B2 CuSc (Pm3̄m) | DFT (PBE) | DOS near E_F (about ±0.4 eV): 0.830 states/eV per atom | G_H: 40.13 GPa | Hill-averaged Young's modulus: 104.6 GPa | elastic stiffness constant C11: 129.8 GPa | elastic stiffness constant C12: 68.31 GPa | elastic stiffness constant C44: 47.96 GPa